Antimony replacing germanium (site 2 of 2) in ordered Sn₀.₂₅Ge₀.₇₅O₂ (No. 5) (sublattice concentration 1/6) was studied in PBEsol, where its lattice constant a equals 7.220 Å, its lattice constant b equals 6.787 Å, its lattice constant c equals 7.872 Å, its mean distance from the doped site to its 4 nearest neighbours equals 1.988 Å and its change in volume per atom equals 4.528 %.
Within r2SCAN, gold replacing iridium in CrIr₃ (No. 221) (sublattice concentration 1/24) is found to have a lattice constant a of 3.815 Å, a mean distance from the doped site to its 12 nearest neighbours of 2.740 Å and a change in volume per atom of 0.734 %.
Within r2SCAN, zirconium replacing titanium in MgTiF₆ (No. 148) (sublattice concentration 1/4) (remark: doubtful: the cell may not be fully relaxed) is found to have a lattice constant a of 5.398 Å and a lattice constant c of 13.39 Å.
Within r2SCAN, bismuth replacing tin in Sr₂Rh₃Sn (No. 166) (sublattice concentration 1/4) is found to have a lattice constant a of 5.804 Å, a lattice constant c of 12.81 Å, a mean distance from the doped site to its 6 nearest neighbours of 2.761 Å and a change in volume per atom of 0.875 %.